- diamond cubic Si (#227), defect pair of substitutional Zn and an interstitial Ni atom, total magnetic moment 2 μB for q = 0 and 1 μB for q = -1: DD-r2SCAN + one-dimensional multiphonon theory with HSE06 coupling (remark: the spin is unsure; from an extrapolated curve; other routes probably dominate; such values missed their lab check badly, and real capture can be far faster) direct NMP electron capture cross section, 300 K, charge state 0 5.3e-22 cm²
- GaInO4Zn (#10), substitutional Mn impurity at the Ga site, cation-ordered structure, total magnetic moment 2 μB for q = +2 and 3 μB for q = +1: DD-r2SCAN + one-dimensional multiphonon theory with HSE06 coupling (remark: such values missed their lab check badly, and real capture can be far faster) direct multiphonon hole capture cross-section at 300 K, charge state +1 6.9e-20 cm²
- monoclinic HfO2 (#14), substitutional B impurity at the Hf site, total magnetic moment 1 μB for q = 0 and 0 μB for q = -1: r2SCAN + one-dimensional multiphonon theory with HSE06 coupling (remark: it has rearranged away from the named sites; the host also self-traps holes; from an extrapolated curve; near or past the s-wave limit, so it only shows fast capture; such values missed their lab check badly, and real capture can be far faster) direct multiphonon hole capture cross-section at 300 K, charge state -1 3.8e-15 cm²
- wurtzite GaN (P63mc), F on N's site, net spin 1 μB at charge +1 and 0 μB at charge 0: HISS + one-dimensional multiphonon theory with HSE06 coupling (remark: one charge is never the lowest (negative U); such values missed their lab check badly, and real capture can be far faster) direct multiphonon hole capture cross-section at 300 K, charge state 0 6.7e-22 cm²
- HfO4Zr (#7), substitutional Ga impurity at the Hf site, total spin moment of 2 μB in the +1 charge state and 1 μB in the 0 charge state, with a metastable structure in the +1 charge state: HSE06 + one-dimensional multiphonon theory (remark: the same atoms are lower as another defect; the host also self-traps holes; from an extrapolated curve; near or past the s-wave limit, so it only shows fast capture; such values missed their lab check badly, and real capture can be far faster) direct multiphonon hole capture cross-section at 300 K, charge state 0 3e-15 cm², direct multiphonon hole capture cross-section at 150 K, charge state 0 1.8e-15 cm², direct multiphonon hole capture cross-section at 450 K, charge state 0 3.9e-15 cm², C_p (300 K, direct multiphonon capture, defect charge q = 0 before capture) 2.2e-08 cm³/s, E_a of the hole-capture cross-section σ_p(T) around 300 K (initial charge state q = 0) 0.02 eV
- 4H-CSi, substitutional Os impurity at the Si site, Si site with quasi-cubic stacking, spin magnetic moments of 1 μB in the +1 charge state and 0 μB in the 0 charge state, with the 0 state in a metastable atomic configuration: DD-r2SCAN + one-dimensional multiphonon theory with HSE06 coupling (remark: from an extrapolated curve; other routes probably dominate; such values missed their lab check badly, and real capture can be far faster) direct multiphonon hole capture cross-section at 300 K, charge state 0 2.7e-21 cm²
- beta-N4Si3, substitutional As impurity at the Si site, total spin moment of 1 μB in the 0 charge state and 0 μB in the -1 charge state, with a metastable structure in the -1 charge state: HISS + one-dimensional multiphonon theory with HSE06 coupling (remark: one charge is never the lowest (negative U); one vibration describes it poorly; from an extrapolated curve; other routes probably dominate; depends on where the coupling is taken; such values missed their lab check badly, and real capture can be far faster) direct multiphonon hole capture cross-section at 300 K, charge state -1 5.1e-24 cm²
- quartz (O2Si) (#154), substitutional Zr impurity at the Si site, total magnetic moment 0 μB for q = 0 and 1 μB for q = -1: HISS + one-dimensional multiphonon theory with HSE06 coupling (remark: the same atoms are lower as another defect; such values missed their lab check badly, and real capture can be far faster) direct NMP electron capture cross section, 300 K, charge state 0 3.5e-16 cm²
- diamond-cubic Ge (Fd-3m), Ag on Ge's site, net spin 2 μB at charge -1 and 1 μB at charge -2: r2SCAN + one-dimensional multiphonon theory with HSE06 coupling (remark: the spin is unsure; the carrier changes its orbital on the way; other routes probably dominate; such values missed their lab check badly, and real capture can be far faster) direct NMP electron capture cross section, 300 K, charge state -1 8.4e-20 cm²
- beta-Ga2O3 (C2/m), N on O's site, on the O site with 3 Ga neighbours at a mean 1.87 Å, net spin 1 μB at charge +2 and 0 μB at charge +1, in a metastable form at charge +2: HISS + one-dimensional multiphonon theory with HSE06 coupling (remark: the carrier changes its orbital on the way; the host also self-traps holes; the repulsion is overstated; such values missed their lab check badly, and real capture can be far faster) direct multiphonon hole capture cross-section at 300 K, charge state +1 4.2e-21 cm²
- w-AlN, defect pair of a substitutional Y impurity at the Al site and an Al-site vacancy, total magnetic moment 3 μB for q = 0 and 2 μB for q = -1: r2SCAN + one-dimensional multiphonon theory with HSE06 coupling (remark: the spin is unsure; other routes probably dominate; depends on where the coupling is taken; such values missed their lab check badly, and real capture can be far faster) direct multiphonon hole capture cross-section at 300 K, charge state -1 2.6e-16 cm²